{"formula": "Ge3SSeTe", "sg": "Cm", "case": "(010) surface, 7.9 Å film", "xc": "rev-vdW-DF2", "electron affinity χ [eV]": 4.26}
{"formula": "mercury zinc sulfide (HgZn2S3)", "sg": "R3m, rhombohedral", "case": "(11-20) face, 7.8 Å film", "xc": "HSEsol", "electron affinity χ [eV]": 3.95}
{"formula": "ordered ReS0.5Se0.5Te", "sg": "P-1, triclinic", "case": "nanosheet, 3 layers", "xc": "HSE06+D3(BJ)", "electron affinity χ [eV]": 3.93}
{"formula": "sodium magnesium aluminum sulfide (NaMg2AlS4)", "sg": "I-42m, tetragonal", "case": "(100) face, 15.0 Å film", "xc": "BLYP", "electron affinity χ [eV]": 3.58}